| Formula | Symmetry | Case | measured | Theory | Remark | Result |
|---|---|---|---|---|---|---|
| Y$_{5}$Bi$_{4}$Se | I4/m, no. 87 | neutral Y vacancy (next to 4 Bi and 2 Se), 30 atoms per supercell, pure elements as reference | - | DFT-r2SCAN | - | ΔE$_{f}$ 2.4 eV |
| Pt$_{2}$Ni$_{5}$Al$_{7}$ | P2/m, no. 10 | - | - | DFT (LDA) | - | theoretical band gap E$_{g}$ 0.0 eV |
| Hf$_{3}$Zr$_{2}$Se$_{10}$ | C2/m, no. 12 | isolated sheet, thickness of 2 layers | - | HSE06+D3 | - | valence band maximum below the vacuum level 6.1 eV |
| Sn2GeSi2 | C2/m | Al substituting for Ge, 1 in 6 | - | DFT-HSE06 | doubtful: it includes the strain energy of another functional's geometry | substitution energy E$_{sub}$ 0.4 eV |
| Hf$_{3}$TaPt$_{4}$Si$_{4}$ | Pm, no. 6 | - | - | DFT-HSE06 | - | density of states within about 0.4 eV of the Fermi energy 0.295 states/eV per atom; E$_{mix}$ (ref. HfPtSi and TaPtSi, both Pnma) 7.887 meV/atom |
| Ba$_{2}$Cu$_{4}$SnSb$_{3}$ | P$\bar{4}$m2, no. 115 | neutral B in an interstitial position, 30 atoms per supercell, pure elements as reference | - | r2SCAN+D3(BJ)-ATM | - | ΔE$_{f}$ 2.4 eV |
| Pd$_{9}$Cu$_{2}$Bi | P4/mmm, no. 123 | neutral Bi-on-Cu antisite, simulation box of 24 atoms | - | DFT-r2SCAN | - | average outward displacement of the defect's nearest neighbors 0.062 angstrom; largest displacement of a host atom 0.102 angstrom |
| Ag$_{3}$Cu$_{2}$Al$_{2}$ | R3m, no. 160 | Ni-for-Cu substitution (next to 6 Ag and 6 Cu), substituted fraction x = 1/8 | - | DFT-r2SCAN | - | substitution energy E$_{sub}$ 0.4 eV |
| spinel MgGa$_{2}$O$_{4}$ | - | - | - | DD-RSH-CAM | - | theoretical band gap E$_{g}$ 6.7 eV |
| MgNiO$_{3}$ | R$\bar{3}$, no. 148 | - | - | TASK | - | theoretical band gap E$_{g}$ 1.6 eV |
| Cr$_{2}$SbTe$_{6}$ | P$\bar{3}$1m, no. 162 | - | - | DFT-r2SCAN | not the ground state | heat of formation -0.3 eV atom⁻¹ |
| Sr2VInAl2S8 | P-42m | - | - | DFT-HSE06 | - | theoretical band gap E$_{g}$ 2.7 eV |
| Nb2V3Rh | P63/mmc | Zr substituting for Nb, 1 in 12 | - | DFT-r2SCAN | - | lattice parameter along the a axis 5.021 angstrom; unit-cell parameter c 8.372 angstrom; average of the 16 shortest interatomic distances from the doping site 3.016 angstrom; per-atom volume change ΔV/V$_{0}$ 0.710 % |
| Mg5Au3 | I4/mcm | (101) surface, 11.9 Å film | - | DFT-HSE06 | - | density of states within about 0.2 eV of the Fermi energy 0.286 states/eV per atom |
| Ir$_{2}$In$_{3}$ | P$\bar{3}$m1, no. 164 | - | - | r2SCAN+SOC | - | average volume per atom 19 Å^3/atom |
| Ca$_{4}$Pd$_{3}$AuAl$_{4}$Ge$_{4}$ | R3m, no. 160 | - | - | r2SCAN-L | doubtful: it includes the strain energy of another functional's geometry | E$_{mix}$ (ref. CaPdAlGe and CaAuAlGe, both R3m) -4.501 meV/atom |
| Ag3Te2 | P-421m | (101) surface, 8.3 Å film | - | DFT-PBEsol | - | average distance from each atom to its closest neighbor 2.709 angstrom; slab thickness between the outermost nuclei 7.130 angstrom; minimum distance between any two atoms 2.687 angstrom |
| LaFeO3 | Imma | - | LaFeO3 (Pnma): ordered moment = 4.6 μB (for Fe) | DFT-HSE06 | - | max. atomic spin moment m$_{s}$ 4.187 μ_B |
| In$_{8}$N$_{5}$P$_{3}$ | Pm, no. 6 | neutral H in an interstitial position, 32 atoms per supercell, pure elements as reference | - | PET-OMat-S (machine-learned potential) | - | ΔE$_{f}$ -0.1 eV |
| Mn$_{4}$Rh$_{4}$CoIr$_{3}$Si$_{4}$ | P$\bar{4}$3m, no. 215 | - | - | r2SCAN+rVV10 | doubtful: it includes the strain energy of another functional's geometry | heat of formation -0.7 eV atom⁻¹ |
| Zr$_{4}$CuGa | P4/mcc, no. 124 | (101) slab, 4.1-Å-thick slab | - | MACE-MPA-0 (machine-learned potential) | - | surface energy σ 1.6 J/m2 |
| MgZrRh | Pnma, no. 62 | Pd-for-Rh substitution, substituted fraction x = 1/8 | - | BEEF-vdW | - | density of states within about 0.4 eV of the Fermi energy 0.636 states/eV per atom |
| TiNb$_{2}$Ru$_{6}$Al$_{3}$ | I4/mmm, no. 139 | neutral Ru-on-Nb antisite, simulation box of 24 atoms | - | GAM | - | density of states within about 0.4 eV of the Fermi energy 0.600 states/eV per atom |
| TmIn3 | Pm-3m | (111) surface, 5.3 Å film | - | DFT-r2SCAN | doubtful: the cell isn't fully relaxed | surface energy σ 0.8 J/m2 |
| Ag3TeSe3Br | R3m | As substituting for Se, 1 in 12 | - | DD-r2SCANH | doubtful | theoretical max. energy gap near E$_{F}$ 1.286 eV |
| Ge$_{2}$PtS$_{2}$Te$_{2}$ | C2/m, no. 12 | isolated sheet, 1 ML | - | DFT-r2SCAN | doubtful: it includes the strain energy of another functional's geometry | heat of formation -0.3 eV atom⁻¹ |
| Hf$_{2}$AsP | P6$_{3}$/mmc, no. 194 | - | - | DFT-r2SCAN | doubtful: it includes the strain energy of another functional's geometry | heat of formation -1.4 eV atom⁻¹ |
| MgMo2Si2 | P4/mbm | neutral Mg-on-Mo antisite, 30-atom cell | - | DFT-r2SCAN | - | density of states within about 0.4 eV of the Fermi energy 0.238 states/eV per atom |
| D019 MoCo$_{3}$ | - | Au-for-Mo substitution, substituted fraction x = 1/6 | - | DFT-PBEsol | - | substitution energy E$_{sub}$ 2.1 eV |
| ε-Fe$_{5}$Al$_{8}$ | - | Co-for-Al substitution (11-fold site), substituted fraction x = 1/16 | - | DFT-PBEsol | - | density of states within about 0.4 eV of the Fermi energy 0.618 states/eV per atom; degree of spin polarisation around E$_{F}$ -39.61 %; total spin magnetic moment of the cell 16.28 μ_B; max. atomic spin moment m$_{s}$ 2.173 μ_B |
| BSe | P$\bar{3}$m1, no. 164 | isolated sheet, thickness of 2 layers | - | DFT (LDA) | - | energy of cleavage 0.1 J/m2 |
| SiGe | P4$_{1}$22, no. 91 | neutral Si-on-Ge antisite, simulation box of 64 atoms | - | DFT-r2SCAN | - | average outward displacement of the defect's nearest neighbors -0.037 angstrom; largest displacement of a host atom 0.037 angstrom |